Calculated properties

Task: estimate the r2SCAN with HSE06 band edges result for Mo substituting for vanadium (Mo_{V}) in sulvanite Cu₃VS₄ [P4̄3m] (in the growth that favours it most) (remark: further charges may be stable).
Answer: formation energy with Fermi level at valence band top (charge +1) -0.65 eV and formation energy with Fermi level at valence band top (charge -2) 5.34 eV

Q: What does DD-RSH-CAM give for F substituting for Te (F_{Te}) in cubic Cd₄TeSe₃ [P4̄3m] (remark: further charges may be stable)?
A: The transition level above valence band (+1/0) is 1.83 eV and the transition level below conduction band (+1/0) is 0.01 eV.